Computed values

[HSE06] Sr4PbS5 (I4/mmm): computed band gap = 1.98 eV
[HSE06] TiCo6Si5 (Cmmm), at 1.5 GPa: computed band gap = 0.00 eV
[evGW@r2SCAN] monoclinic ordered Pb₂SnS₁.₅Se₁.₅ (Cm) (remark: doubtful): computed smallest direct gap = 0.152 eV
[HSEsol] monoclinic ordered Ta₀.₅Nb₁.₅AsN (Cm), at p = 3 GPa: computed band gap = 0.00 eV
[r2SCAN] monoclinic HfSiGe₂O₈ (C2/m), 33% unlike-species pairs, C2/m ordering: volume = 9.8 Å³/atom
[PET-OMat-S (machine-learned potential)] tetragonal W-Ru-Zn compound WRu₂Zn (P4/mmm): volume = 14.4 Å³/atom
[GW (G₀W₀@HSE06)] chalcopyrite-type CuPN₂, (100) biaxial strain, ε = +0.8%: computed band gap = 3.41 eV
[SCAN] MnPdNiGa (I-4m2), +2% biaxial strain in the (001) plane: density of states within about 0.2 eV of the Fermi level = 0.374 states/eV per atom, mean Fermi velocity = 6.715 10⁵ m/s, spin polarisation near the Fermi level = 1.17 %, largest spin moment on one atom = 3.849 μB
[SOGGA11] monoclinic PtTiZrHfS₈ (P2/m): electron effective mass = 0.59 m_e
[PBEsol] cubic Nb-V-Rh compound NbV₄Rh (F-43m): volume = 13.9 Å³/atom
[HSE06] CrAsS4, sheet: work function = 6.22 eV
[HSE06] tetragonal mercury zinc telluride (HgZn₆Te₇) (I-4m2): computed smallest direct gap = 1.696 eV
[PBEsol] orthorhombic ordered Mg₀.₂₅Cd₀.₇₅NbBi (Amm2): volume = 22.5 Å³/atom
[vdW-DF] tetragonal zirconium tungsten silicide (Zr₂WSi₂) (P4/mbm), (001) biaxial strain, ε = +2.4%: density of states within about 0.2 eV of the Fermi level = 0.368 states/eV per atom, energy relative to the unstrained cell = 18.74 meV/atom, mean in-plane stress, positive in tension = 6.790 GPa
[r2SCAN+rVV10] monoclinic Mo₂SnSe₄Te₂ (Cm): density of states within about 0.2 eV of the Fermi level = 0.297 states/eV per atom
[HSE06] orthorhombic ordered Hf₀.₅Ti₀.₅Tl₂Al₃ (Pmm2): density of states within about 0.4 eV of the Fermi level = 0.361 states/eV per atom